DFT results

Within r2SCAN+U, the (001) face of monoclinic VP2O7 (space group P21) (top layer O (out of PO2), then PO (out of PO2) and O, from the bulk band edges) is found to have an electron affinity of 7.8 eV.
The (001) surface of CaB3O3(OH)5·H2O (space group P-1) (ending in H over H and O3H2, from the bulk band edges) was studied in HSE06, where its electron affinity equals 0.2 eV.